Calculations on Ag2Sr2Ge(1 0 0) surface [C2/c] (thickness t = 9.8 Å) with HSE12s (remark: doubtful: it includes the strain energy of another functional's geometry) yield a surface energy of 0.65 J/m².
With DFT-LDA, we obtain for Zn2AuCa(0 0 1) surface [Cmcm] (thickness t = 10.2 Å) (remark: doubtful: it includes the strain energy of another functional's geometry) a surface energy of 1.22 J/m².
With r²SCAN, we obtain for a neutral Cu vacancy (site 1 of 2) in La4Cu3S4O4 [Fmm2] (30-atom cell, from the pure elements) a defect formation energy of 0.97 eV.
Calculations on Vac(K)^{0} in CuK2P [Cmcm] (supercell size: 32 atoms) with r²SCAN yield a mean outward shift of the defect site's first shell of neighbours of -0.066 Å and a largest shift of a host atom of 0.589 Å.
With HISS+SOC, we obtain for a (001) film of Cu2Au3 (thickness ≈ 13 Å, indexed as {111} in the underlying tetragonal cell) (remark: doubtful) a density of states within about 0.2 eV of the Fermi level of 0.241 states/eV per atom.
Calculations on NiSbTe [P213] with GGA-PBEsol yield a volume of 20.5 Å³ per atom.
Calculations on Ce(Ti) (6-fold site) in epsilon-titanium monoxide (with 16.7% cerium) with MGGAC (remark: doubtful: the average over energy may be far from the value at the Fermi level itself, and can even change the other way) yield a density of states within about 0.4 eV of the Fermi level of 0.420 states/eV per atom.
Calculations on Vac(La)^{0} in Sn4IrPt3La2 [C222] (supercell size: 30 atoms) with vdW-DF-cx yield a density of states within about 0.4 eV of the Fermi level of 0.582 states/eV per atom.
With PET-MAD-S 1.6 (machine-learned potential), we obtain for W substituting for Mo in A15 Mo3Ge [Pm-3n] (1 in 24) a substitution energy of 0.44 eV.
With HSE, we obtain for Fe2WV(1 1 0) surface [P4/mmm] (thickness t = 7.8 Å) (remark: doubtful: it includes the strain energy of another functional's geometry) a surface energy of 3.46 J/m².
Calculations on La(Sr) in orthorhombic CuSrO2 (1/8 substitution) with r²SCAN yield a lattice constant a of 3.584 Å, a lattice constant b of 16.11 Å, a lattice constant c of 3.962 Å, a mean distance from the doped site to its 7 nearest neighbours of 2.536 Å and a change in volume per atom of 0.301 %.
Calculations on SnRh2Ti [Immm] with optB88-vdW yield a volume of 15.8 Å³ per atom.
Calculations on Li substituting for Ni in ZrNi2Si2 [I4/mmm] (1 in 10) with r²SCAN yield a density of states within about 0.4 eV of the Fermi level of 0.502 states/eV per atom.
Calculations on In4Y3 [R-3] with r²SCAN yield a lattice constant a of 14.08 Å and a lattice constant c of 6.401 Å.
With HSE, we obtain for the (100) surface of Ta2WB2 [P4/mbm] (9.1 Å film) (remark: doubtful: it includes the strain energy of another functional's geometry) a surface energy of 4.13 J/m².
Calculations on Ti2ZrHfAs2 [Cmcm] with PET-OMAD-S (machine-learned potential) yield a shear modulus (Hill average) of 60.45 GPa, a Young's modulus (Hill average) of 157.2 GPa, a highest zone-centre vibration of the computed cell of 332.3 cm⁻¹, an energy of mixing from ZrTiAs and HfTiAs in the I4/mmm structure of 0.329 meV/atom, a Poisson's ratio (Hill average) of 0.300 and a longitudinal speed of sound in a polycrystal of 5.028 km/s.
Calculations on B substituting for S (4-fold site) in Mo3S4 [R-3] (1 in 16) with PET-MAD-S 1.6 (machine-learned potential) yield a substitution energy of 3.35 eV.
Calculations on the (11-20) surface of MgAs2O6 [P-31m] (7.2 Å film) with GGA-PBEsol yield a surface energy of 1.35 J/m².
Calculations on a sheet of NiTaTe2 [Pmna] (2-layer stack) with r²SCAN+rVV10 yield a work function of 4.41 eV.
Calculations on GaHg2NaO4 [I-42m] with GGA-PBEsol (remark: doubtful) yield a lattice constant c of 8.885 Å.
With r²SCAN+D3(BJ), we obtain for a sheet of Mo5S3Se7 [Cm] (2 layers) a mean distance to the nearest neighbour of 2.464 Å, a height between the outermost atoms of 9.866 Å and a mean spacing of the layers of 6.445 Å.
Calculations on a sheet of MoReS4 [Pm] (1 layer) with r²SCAN+D3(BJ) yield a mean distance to the nearest neighbour of 2.372 Å, a height between the outermost atoms of 3.208 Å, a lattice constant a of 3.099 Å and a lattice constant b of 11.34 Å.
Calculations on a neutral Tl vacancy (site 1 of 2) in NaTl3Br4 [Cmmm] (32-atom cell, from the pure elements) with r²SCAN yield a defect formation energy of 1.86 eV.
With HSE, we obtain for the (110) surface of Y2NiF8 [C2/m] (5.5 Å film) a mean distance to the nearest neighbour of 2.022 Å, a distance between the film's outermost nuclei of 5.479 Å and a shortest distance between two atoms of 1.908 Å.
Calculations on the (110) surface of La2NiGa6 [Fm-3m] (9.4 Å film) with r²SCAN yield a calculated band gap of 0.00 eV.
Calculations on Zr6FeGa2 [P-62m] with PBEsol+DMFT yield a largest lasting moment of a d shell in the paramagnet of 0.174 μB and a largest instantaneous moment of a d shell of 1.761 μB.
With DFT-LDA, we obtain for RhRuSrSi2(1 0 0) surface [I-4m2] (thickness t = 4.2 Å) a work function of 3.63 eV.
Calculations on InAl3P4 [R3m] with GW (G₀W₀@PBEsol) yield a calculated widest gap near the Fermi level of 1.708 eV and a calculated gap between filled and empty levels of 1.708 eV.
With AM05, we obtain for Hf(Nb) in tetragonal potassium niobate (1/6 substitution) (remark: doubtful: it includes the strain energy of another functional's geometry) a substitution energy of -0.59 eV.
With r²SCAN, we obtain for Cu(Co) (site 1 of 2) in Ga2NiCo2IrMn2 [P-4m2] (1/8 substitution) a substitution energy of 0.44 eV.
With r²SCAN, we obtain for Sn(In) in InGd3O6 [Cmc21] (1/4 substitution) a calculated widest gap near the Fermi level of 1.721 eV and a calculated gap between filled and empty levels of 0.233 eV.
Calculations on Fe substituting for Hg in HgTe [F-43m] (1 in 16) with GGA-PBEsol (remark: doubtful: the moment doesn't fit the electron count, so bands are partly filled on this k-mesh) yield a net spin moment of the cell of 3.848 μB and a largest spin moment on one atom of 2.968 μB.